Calculated properties

## MgCu2Sn2 (#12)
GGA-PBEsol results
lowest optical phonon at the zone centre (negative if imaginary): 82.39 cm⁻¹

## Sn3Ge2Si (I-4m2)
HSE results
lowest optical phonon at the zone centre (negative if imaginary): 58.28 cm⁻¹

## KAgO2 (#15), (001) plane strained biaxially by +1%
r²SCAN+D4 results
lowest optical phonon at the zone centre (negative if imaginary): 98.41 cm⁻¹
mean electronic relative permittivity: 3.760
long-wavelength refractive index (mean over directions): 1.939

## ScFe2In (#225)
r²SCAN results
remark: doubtful
lowest optical phonon at the zone centre (negative if imaginary): -320.3 cm⁻¹

## B4N3P (#8)
GFN1-xTB (tight binding) results
lowest optical phonon at the zone centre (negative if imaginary): 299.1 cm⁻¹

## SrAgO2 (P4/mmm), +1.6% uniaxial strain along [001], other dimensions held
GGA-PBEsol results
lowest optical phonon at the zone centre (negative if imaginary): 91.00 cm⁻¹

## Pt2AuAl (#123), in the unit cell of Pt2CuAl
HSE12 results
lowest optical phonon at the zone centre (negative if imaginary): 98.92 cm⁻¹

## GeSi4C5 (P3m1)
PET-MAD-S 1.6 (machine-learned potential) results
lowest optical phonon at the zone centre (negative if imaginary): 133.8 cm⁻¹
mean lattice thermal conductivity at 300 K: 229.5 W/(m K)
lattice thermal conductivity across the c axis at 300 K: 281.7 W/(m K)
lattice thermal conductivity along the c axis at 300 K: 125.1 W/(m K)
mean lattice thermal conductivity at 300 K with a single isotope of each element: 286.6 W/(m K)